According to a mean-field microkinetic model on rev-vdW-DF2 (worse than guessing on published processes), thermal ALD of TiAl on Al-terminated γ-TiAl(110) from Ti(N(CH3)2)3Cp, then AlH3(N(CH3)3) (doses: 10 Pa for 2 s then 100 Pa for 10 s, with 5 s purges) (remark: this model missed its lab check; the model has no sink for the precursor's carbon, so any that stays limits growth; some by-products' volatility is assumed; saturation is unsure, as dense layers rebuild the surface; the cycles deposit an excess of the co-reactant's metal, off the film's composition, with solid AlN favoured; the co-reactant alone keeps depositing its own metal; not yet steady) has a net Ti GPC at 400 °C of 0.18 atoms/nm².